Q: What does r²SCAN+rVV10+SOC give for the (001) face of PdRb₂H₂ in No. 139 (thickness t = 19.0 Å)?
A: The ionisation energy is 1.9 eV.

Q: What does PBEsol give for the (001) face of BiF₂Cl in No. 63 (thickness t = 7.2 Å)?
A: The ionisation energy is 7.9 eV.

Q: What does r2SCAN give for the (010) surface of Cs2PdTe2 in Immm (12.3 Å film)?
A: The ionisation energy is 4.0 eV.

Q: What does PBEsol give for the (010) face of SnSrS₂ in No. 11 (thickness t = 4.1 Å)?
A: The ionisation energy is 4.5 eV.

Q: What does HISS give for the (110) face of V₂Y₂O₇ in No. 12 (thickness t = 5.3 Å)?
A: The ionisation energy is 5.9 eV.

Q: What does HISS give for the (11-20) face of Zn₃MgSe₃Te in No. 156 (thickness t = 8.2 Å)?
A: The ionisation energy is 6.4 eV.

Q: What does r²SCAN+D3(BJ) give for an isolated sheet of ordered InTe₀.₅Se₀.₅ in No. 8 (2-layer) (remark: doubtful)?
A: The ionisation energy is 5.4 eV.

Q: What does r2SCAN give for the (010) face of HfCu₂S₃ in No. 11 (thickness t = 7.3 Å)?
A: The ionisation energy is 5.3 eV.

Task: estimate the HSEsol result for the (11-20) face of Ru₂SrO₆ in No. 162 (thickness t = 5.2 Å).
Answer: ionisation energy 5.9 eV

Q: What does HSE06+D3 give for an isolated sheet of SnZrS₂Se₂ in No. 12 (2-layer)?
A: The ionisation energy is 6.7 eV.

Task: estimate the HSE06 result for an isolated sheet of MnS₂.
Answer: ionisation energy 6.1 eV

Task: estimate the rVV10 result for a sheet of SnTeS4 in Pmn21 (4 layers) (remark: doubtful).
Answer: ionisation energy 6.1 eV

Task: estimate the SOGGA result for the (001) face of AlSb in No. 136 (thickness t = 10.9 Å).
Answer: ionisation energy 4.8 eV
Experiment gives AlSb (phase not stated) an ionisation energy of 5.22 eV (photothreshold).

Task: estimate the HSEsol+SOC result for the (100) face of Cu₂GeSSe₂ in No. 36 (thickness t = 11.5 Å).
Answer: ionisation energy 5.5 eV

Q: What does LDA give for an isolated sheet of Mo₃WSe₄Te₄ in No. 8 (3-layer) (remark: doubtful)?
A: The ionisation energy is 5.7 eV.

Task: estimate the HSE12s result for the (010) face of Rb₂HOCl in No. 11 (thickness t = 6.6 Å).
Answer: ionisation energy 5.5 eV

Task: estimate the LDA result for the (10-10) surface of CsKNa2Te2 in P-3m1 (18.5 Å film).
Answer: ionisation energy 4.2 eV

Task: estimate the LDA result for the (100) surface of PtGeS in Pca21 (8.8 Å film).
Answer: ionisation energy 5.1 eV

Q: What does r2SCAN give for the (100) face of BaCs₂I₄ in No. 12 (thickness t = 13.4 Å)?
A: The ionisation energy is 5.8 eV.

Q: What does vdW-DF3-opt2 give for the (110) face of HfCuTlS₃ in No. 63 (thickness t = 7.1 Å)?
A: The ionisation energy is 5.2 eV.

Task: estimate the HSE06 result for the (100) face of ordered Mg₀.₄Zn₀.₆S in No. 119 (thickness t = 3.9 Å).
Answer: ionisation energy 7.1 eV

Task: estimate the LDA result for the (010) face of ordered Mg₀.₇₅Zn₀.₂₅O in No. 8 (thickness t = 6.6 Å).
Answer: ionisation energy 5.8 eV

Task: estimate the PBEsol+D3 result for the (010) face of SrLiAs in No. 62 (thickness t = 6.7 Å).
Answer: ionisation energy 3.0 eV

Task: estimate the WC result for the (010) face of ordered Na₀.₈Li₀.₂I in No. 71 (thickness t = 12.7 Å).
Answer: ionisation energy 5.9 eV